With r²SCAN+rVV10//rev-vdW-DF2, we obtain for SiH2I2 adsorbed on Si-terminated IrSi(011) (axes b < a < c) precovered with 2.5 CH2CHCH2 per nm² (simulation cell of 1.57 nm² in the surface plane) (remark: the same calculation in rev-vdW-DF2 missed its lab check on clean surfaces; it may split as it lands) an adsorbate binding energy (negative = attractive) of -0.49 eV. With r²SCAN molecular dynamics, we obtain for the recoil ejection of H from the surface of HCl-modified H-Si(110) (originally one H on each top Si, 1.6 HCl/nm² added) (4.086 eV H recoil perpendicular to and away from the surface, site 1.12 Å below the outermost atom, 1 H–Si surface bond, cell area 1.25 nm², 0 K, one run) a maximum attractive force on the departing H atom of 2.92 eV/Å, an outward normal displacement of H at peak force of 1.42 Å, a zenith angle of the direction of travel as the ejected H clears the surface of 7 degrees, an E_∥ of H as it clears the surface of 0.00 eV, a slab KE as H clears the surface of 0.09 eV and a maximum displacement magnitude among slab atoms when the H recoil has just cleared the surface of 0.25 Å.